Simulation summary

Q: What does DD-RSH-CAM give for trigonal Sr2CaSe3 (P-3m1)?
A: The calculated band gap Eg is 3.54 eV.